Calculated properties

Task: estimate the LDA result for orthorhombic CGeSn$_6$ in Amm2, No. 38.
Answer: volume 27.0 Å³ per atom

Task: estimate the r²SCAN result for monoclinic Cu$_2$FeNi$_4$ in C2/m, No. 12.
Answer: volume 10.9 Å³ per atom

Q: What does PET-OMat-S (machine-learned potential) give for tetragonal ClEuH in P4/nmm, No. 129 (+1% axial strain in the [110] direction)?
A: The volume is 18.9 Å³ per atom.

Task: estimate the MACE-MPA-0 (machine-learned potential) result for EuSrTi2O6 in I-42m (+0.75% biaxial strain in the (001) plane).
Answer: volume 12.3 Å³ per atom